Computed values

r2SCAN meta-GGA gives hexagonal Ti3CoNi2Ga3 [P-6, hexagonal] a modulus of rigidity (G) of 93 GPa and a tensile modulus of 233 GPa.

r2SCAN meta-GGA gives triclinic Ta2W7 [P-1, triclinic] a modulus of rigidity (G) of 130 GPa and a tensile modulus of 340 GPa.

r2SCAN meta-GGA predicts that rhombohedral Mn13Pt6Sb13 [R3, rhombohedral] has a modulus of rigidity (G) of 25 GPa and a tensile modulus of 68 GPa.

r2SCAN meta-GGA predicts that YSiTe3 [P-1] has a modulus of rigidity (G) of 10 GPa and a tensile modulus of 24 GPa.